Rb5AsS4Cl2 in Amm2 | r2SCAN+rVV10 | field gradient Vzz (As): 1.64 ×10²¹ V/m² | field gradient's asymmetry (As): 0.20 | quadrupole coupling size (As): 12.4 MHz | highest NQR line (As): 6.22 MHz | field gradient Vzz (Cl): -1.80 ×10²¹ V/m² | field gradient's asymmetry (Cl): 0.31